[HSE06] ZnCd3Ge4N8 [P1]: density = 6.594 g/cm³, mean distance to the nearest neighbour = 1.935 Å, lattice constant a = 5.361 Å, lattice constant b = 5.583 Å, lattice constant c = 6.776 Å, mean distance from Zn to its 4 nearest neighbours = 2.104 Å
[r2SCAN] Zr8In4AlGa3 [I4/mmm]: density = 7.267 g/cm³, mean distance to the nearest neighbour = 2.963 Å, lattice constant a = 6.152 Å, lattice constant c = 17.21 Å, mean distance from Al to its 12 nearest neighbours = 2.980 Å, mean distance from Ga to its 12 nearest neighbours = 2.977 Å
[r2SCAN] Ag3Cd2HgP3S12 [C2]: density = 3.966 g/cm³, mean distance to the nearest neighbour = 2.189 Å, lattice constant a = 18.92 Å, lattice constant b = 9.559 Å, lattice constant c = 5.986 Å, β of the conventional cell = 108.4 °
[r2SCAN] rhombohedral LaScTiRuO₆ [R3]: density = 5.792 g/cm³, mean distance to the nearest neighbour = 2.014 Å, lattice constant a = 5.328 Å, lattice constant c = 15.00 Å, mean distance from Ti to its 6 nearest neighbours = 2.012 Å, mean distance from Ru to its 6 nearest neighbours = 2.138 Å
[r2SCAN] orthorhombic CrMoB₂ [Amm2]: density = 7.537 g/cm³, mean distance to the nearest neighbour = 2.022 Å, mean distance from Cr to its 7 nearest neighbours = 2.259 Å, mean distance from Mo to its 7 nearest neighbours = 2.292 Å
[r2SCAN] monoclinic Ba₂Mn₂As₂N [C2/m]: density = 6.268 g/cm³, mean distance to the nearest neighbour = 2.261 Å, mean distance from Mn to its nearest neighbour = 1.762 Å
[r2SCAN] monoclinic YSc₃Pt₄Ag₄ [Cm]: density = 10.68 g/cm³, mean distance to the nearest neighbour = 2.747 Å, lattice constant a = 9.042 Å, lattice constant b = 10.95 Å, lattice constant c = 5.044 Å, β of the conventional cell = 116.7 °
[HSE06] ilmenite-type MgSnO3 [R-3]: density = 5.638 g/cm³, mean distance to the nearest neighbour = 2.034 Å, lattice constant a = 5.258 Å, lattice constant c = 14.10 Å, mean distance from Mg to its 6 nearest neighbours = 2.127 Å [experimental value: a = 5.234 Å (rhombohedral)]
[r2SCAN] Mn2Co3Ge [Cmmm]: density = 8.541 g/cm³, mean distance to the nearest neighbour = 2.442 Å, lattice constant a = 4.031 Å, lattice constant b = 12.20 Å, lattice constant c = 5.680 Å, mean distance from Ge to its 8 nearest neighbours = 2.456 Å
[r2SCAN] cubic Ta₆SnPb [F4₁32]: density = 15.56 g/cm³, mean distance to the nearest neighbour = 2.740 Å, lattice constant a = 10.64 Å, mean distance from Ta to its 14 nearest neighbours = 3.092 Å
[r2SCAN] tetragonal TiGeSe₄ [I4₁/a]: density = 5.590 g/cm³, mean distance to the nearest neighbour = 2.469 Å, lattice constant a = 6.172 Å, lattice constant c = 13.61 Å, mean distance from Ti to its 8 nearest neighbours = 2.722 Å
[HSE06] tetragonal LiAg₂PSe₄ [I4̄2m]: density = 4.723 g/cm³, mean distance to the nearest neighbour = 2.382 Å, lattice constant a = 5.958 Å, lattice constant c = 11.28 Å, mean distance from Li to its 4 nearest neighbours = 2.688 Å, mean distance from Ag to its 4 nearest neighbours = 2.644 Å
[r2SCAN] triclinic Na₄Li₄HfSnO₈ [P1̄]: density = 4.267 g/cm³, mean distance to the nearest neighbour = 2.036 Å, lattice constant a = 5.693 Å, lattice constant b = 6.335 Å, lattice constant c = 6.369 Å, mean distance from Hf to its 6 nearest neighbours = 2.104 Å
[r2SCAN] tetragonal ordered Hf₀.₅Ti₁.₅CrIr [I4mm]: density = 11.34 g/cm³, mean distance to the nearest neighbour = 2.644 Å, lattice constant a = 4.349 Å, lattice constant c = 12.55 Å, mean distance from Hf to its 14 nearest neighbours = 2.877 Å, mean distance from Ti to its 14 nearest neighbours = 2.854 Å
[PBEsol] orthorhombic Ce₂GdMn₆Si₆ [Fmmm]: density = 6.699 g/cm³, mean distance to the nearest neighbour = 2.478 Å, lattice constant a = 5.493 Å, lattice constant b = 10.25 Å, lattice constant c = 16.48 Å, mean distance from Gd to its 16 nearest neighbours = 3.111 Å
[r2SCAN] triclinic CuNi₃V₄O₁₄ [P1]: density = 3.848 g/cm³, mean distance to the nearest neighbour = 1.738 Å, lattice constant a = 5.496 Å, lattice constant b = 5.547 Å, lattice constant c = 10.13 Å, mean distance from Cu to its 4 nearest neighbours = 1.941 Å
[r2SCAN] triclinic ordered Ga₁.₅Al₀.₅NP [P1]: density = 4.429 g/cm³, mean distance to the nearest neighbour = 2.062 Å, mean distance from Ga to its nearest neighbour = 2.028 Å
[HSE06] monoclinic Na₃HClF [C2/m]: density = 2.050 g/cm³, mean distance to the nearest neighbour = 2.421 Å, lattice constant a = 18.33 Å, lattice constant b = 3.573 Å, lattice constant c = 6.525 Å, β of the conventional cell = 109.4 °
[HSE06] In3Al3GaP2As5 [Cm]: density = 4.531 g/cm³, mean distance to the nearest neighbour = 2.453 Å, lattice constant a = 17.88 Å, lattice constant b = 4.101 Å, lattice constant c = 10.05 Å, β of the conventional cell = 112.1 °
[PBEsol] orthorhombic Cu₇AuIn [Imm2]: density = 10.68 g/cm³, mean distance to the nearest neighbour = 2.548 Å, lattice constant a = 3.703 Å, lattice constant b = 7.950 Å, lattice constant c = 7.990 Å, mean distance from Au to its 12 nearest neighbours = 2.668 Å
[r2SCAN] orthorhombic ordered Hf₀.₅Zr₂.₅In₄ [Cmmm]: density = 7.766 g/cm³, mean distance to the nearest neighbour = 3.028 Å, lattice constant a = 14.37 Å, lattice constant b = 14.50 Å, lattice constant c = 3.188 Å, mean distance from Hf to its 10 nearest neighbours = 3.147 Å
[HSE06] monoclinic LaYNi₂O₅ [Pm]: density = 6.406 g/cm³, mean distance to the nearest neighbour = 2.008 Å, lattice constant a = 6.439 Å, lattice constant b = 5.318 Å, lattice constant c = 6.438 Å, β of the conventional cell = 90.30 °
[r2SCAN] triclinic Cd₂BiSbAs₂O₁₀ [P1]: density = 6.238 g/cm³, mean distance to the nearest neighbour = 1.856 Å, lattice constant a = 5.485 Å, lattice constant b = 6.950 Å, lattice constant c = 6.971 Å, mean distance from Bi to its 5 nearest neighbours = 2.296 Å
[r2SCAN] monoclinic LaYLu₄N₆ [C2]: density = 9.710 g/cm³, mean distance to the nearest neighbour = 2.358 Å, lattice constant a = 5.970 Å, lattice constant b = 10.34 Å, lattice constant c = 5.947 Å, β of the conventional cell = 109.4 °
[r2SCAN] hexagonal Ca₃Ag₃AsP₂ [P6̄]: density = 5.243 g/cm³, mean distance to the nearest neighbour = 2.774 Å, lattice constant a = 7.095 Å, lattice constant c = 4.219 Å, mean distance from As to its 9 nearest neighbours = 2.933 Å, mean distance from P to its 9 nearest neighbours = 2.847 Å
[HSE06] orthorhombic Na₃Ba₂SrAsSb₂ [Amm2]: density = 4.227 g/cm³, mean distance to the nearest neighbour = 3.221 Å, lattice constant a = 4.912 Å, lattice constant b = 14.30 Å, lattice constant c = 8.383 Å, mean distance from Ba to its 11 nearest neighbours = 3.697 Å
[r2SCAN] tetragonal ordered Zr₃.₅Ti₀.₅CoAg₃ [I4mm] (remark: doubtful): density = 8.095 g/cm³, mean distance to the nearest neighbour = 2.860 Å, lattice constant a = 4.316 Å, lattice constant c = 31.96 Å, mean distance from Ti to its 12 nearest neighbours = 2.893 Å, mean distance from Zr to its 12 nearest neighbours = 2.995 Å
[HSE06+D3] monoclinic As₄Se₃SBr₄ [Cm]: density = 4.446 g/cm³, mean distance to the nearest neighbour = 2.474 Å, lattice constant a = 12.79 Å, lattice constant b = 7.617 Å, lattice constant c = 9.295 Å, β of the conventional cell = 132.9 °
[HSE06] monoclinic ordered Rb₃.₅K₀.₅HClBr₂ [Cm]: density = 2.874 g/cm³, mean distance to the nearest neighbour = 3.237 Å, lattice constant a = 16.28 Å, lattice constant b = 9.456 Å, lattice constant c = 9.471 Å, β of the conventional cell = 125.3 °
[HSE06+D3] monoclinic Hf₂TeSH₂Br₂ [Pm]: density = 7.182 g/cm³, mean distance to the nearest neighbour = 2.373 Å, mean distance from S to its 6 nearest neighbours = 2.582 Å, mean distance from Te to its 6 nearest neighbours = 2.858 Å
[r2SCAN] monoclinic Ni₅Pt₃Pd₆Al₂ [C2]: density = 12.06 g/cm³, mean distance to the nearest neighbour = 2.593 Å, lattice constant a = 5.326 Å, lattice constant b = 15.27 Å, lattice constant c = 5.322 Å, β of the conventional cell = 91.16 °
[PBEsol] orthorhombic Rh₃NiPt₃ [Cmcm]: density = 16.39 g/cm³, mean distance to the nearest neighbour = 2.653 Å, lattice constant a = 3.804 Å, lattice constant b = 26.69 Å, lattice constant c = 3.802 Å, mean distance from Ni to its 12 nearest neighbours = 2.686 Å